First-principles data

Compound; System; Functional; Result
gaseous Zn(guan)2; guan: N,N'-diisopropyl-2-dimethylamidoguanidinato; PBE0-D3(BJ); "molecular dipole 0.14 D; highest occupied molecular orbital eigenvalue, ε_HOMO -5.69 eV; calculated H-L gap 5.44 eV; E_ZPE 1521.5 kJ/mol; S°_298 834 J/(mol K); calculated harmonic wavenumber of the strongest IR absorption band 1583 cm-1"
gaseous YCl2(OH); -; PBE0-D3(BJ); "molecular dipole 3.10 D; highest occupied molecular orbital eigenvalue, ε_HOMO -8.71 eV; calculated H-L gap 6.38 eV; E_ZPE 37.8 kJ/mol; S°_298 350 J/(mol K); calculated harmonic wavenumber of the strongest IR absorption band 660 cm-1"
gaseous Al(C3H9As)Cl3 (C3H9As has SMILES C[As](C)C); from the crystal with space group P21/m, 2 formula units per primitive cell, hypothetical packing copied from the Ga analogue; rev-vdW-DF2; "total dipole moment μ_tot 7.34 D; minimum harmonic wave number 19 cm-1; mean Al–Cl bond distance 2.126 Å; mean Al–As bond distance 2.517 Å"
gaseous WH(SiH3O)Cl4; -; ωB97X-D3(BJ); μ_tot 1.59 D
gaseous CH3Si(CH3)2SiH3; -; ωB97X-D3(BJ); μ_tot 1.33 D
neutral Ti atom interacting with a neutral Zr atom in vacuum; μ < 0 if Zr is δ−, lowest-energy electronic solution found; scalar-relativistic r²SCAN; "electric dipole moment μ(r = 0.6 Å) 2.74 D; electric dipole moment μ(r = 0.7 Å) 2.60 D; electric dipole moment μ(r = 0.8 Å) 1.69 D; electric dipole moment μ(r = 0.9 Å) 1.01 D; electric dipole moment μ(r = 1 Å) 0.28 D; electric dipole moment μ(r = 1.1 Å) 0.45 D"
gaseous ZrF4(NHMe2); -; PBE0-D3(BJ); "molecular dipole 5.42 D; highest occupied molecular orbital eigenvalue, ε_HOMO -8.87 eV; calculated H-L gap 8.27 eV; E_ZPE 272.9 kJ/mol; S°_298 440 J/(mol K); calculated harmonic wavenumber of the strongest IR absorption band 643 cm-1"
neutral Ca atom interacting with a neutral Ge atom in vacuum; μ < 0 if Ge is δ−, lowest-energy electronic solution found; scalar-relativistic r²SCAN; "electric dipole moment μ(r = 1.8 Å) -7.56 D; electric dipole moment μ(r = 2 Å) -4.74 D; electric dipole moment μ(r = 2.2 Å) -2.41 D; electric dipole moment μ(r = 2.4 Å) -3.10 D"